DFT results

Q: What does r2SCAN give for CaB3C3 (space group R32)?
A: The density is 2.16 g/cm³, the energy above competing phases is 159 meV/atom, the cohesive energy is 6.42 eV/atom and the states at Fermi level is 0.27 per eV per atom.

Experimentally, Mn2O3 (bixbyite, Tl2O3 type, Ia-3) has a density of 5.032 g/cm³ (298 K, X-ray density).
Q: What does r2SCAN+U give for Mn2O3 (space group R-3)?
A: The density is 5.11 g/cm³ and the energy above competing phases is 29 meV/atom.

In experiments on FeTiO3 (ilmenite, R-3), the density is 4.7 g/cm³ (from specific gravity).
Task: estimate the r2SCAN+U result for FeTiO3 (ferrous titanate) (space group Pna21, #33).
Answer: density 4.93 g/cm³

Task: estimate the r2SCAN+rVV10 result for Ge3Te2Cl6 (space group P21/c, #14).
Answer: density 3.18 g/cm³, energy above competing phases 48 meV/atom and cohesive energy 3.04 eV/atom